First-principles data

- TbPtC$_2$ (space group Amm2), -2% [100] uniaxial strain: DFT (PBEsol) density of states within about 0.2 eV of the Fermi energy 1.875 states/eV per atom, average Fermi velocity 0.716 10⁵ m/s, spin polarization P close to the Fermi level -90.10 %, highest spin moment of any atom 5.739 μ_B, E$_{strain}$ 2.424 meV/atom, uniaxial stress σ (positive in tension) -3.130 GPa
- FePt$_3$Ni$_8$ (space group P2/m): EAM (force field) volume per atom 11 Å3/atom
- Au5SbS4 (space group P-1): PET-MAD-S 1.6 (machine-learned potential) compression modulus 39 GPa
- RbFeF$_6$ (space group R$\bar{3}$m): PBEsol+U+SOC highest spin moment of any atom 2.708 μ_B, maximum magnitude of the site-projected orbital moment 0.003 μ_B